First-principles data

DFT (r2SCAN) gives Fe2NiPt8 (C2/m, monoclinic) a site moments (Fe) of 3.45 μB and a site moments (Ni) of 1.02 μB. DFT (r2SCAN) predicts that Ag6(AsF6)F6 (R-3, rhombohedral) has a site moments (Ag) of 0.11 μB.